Simulation summary

r2SCAN+rVV10 gives 1L-MoO3/1L-PdS2 (remark: unreliable, as it has next to no gap) an E_bind of 11.7 meV/Å², a separation between the two sheets of 2.85 Å and an interfacial dipole of 1.19 eV.
r2SCAN+rVV10 predicts that a MgO (100) [Fm-3m]/AgIn5Se8 (001) [P-42m] junction has a work of separation (WoS) of 0.430 J m-2, a shortest film–substrate distance of 2.38 Å and an interfacial dipole of -0.321 eV.
r2SCAN+rVV10 with HSE06 band edges predicts that an Ir (100) [Fm-3m] contact to AlN (10-10) [P63mc], fit 2 (remark: this method failed a lab check: a barrier's change between two metals on one substrate) has a Φ_Bn of 3.37 eV and a Φ_Bp of 2.28 eV.
r2SCAN+rVV10 gives P63/mmc BN(0001) on P63/m Si3N4(10-10) a work of separation (WoS) of 0.556 J m-2, a shortest film–substrate distance of 2.00 Å and an interfacial dipole of -1.70 eV.